{"formula": "ScCo6Zn6", "sg": "Immm", "xc": "DFT (r2SCAN)", "modulus of rigidity (G) [GPa]": 56.8, "modulus of elasticity in tension [GPa]": 149, "transverse contraction ratio": 0.31, "mass density [g/cc]": 7.68, "bulk modulus [GPa]": 133, "universal anisotropy": 1.8}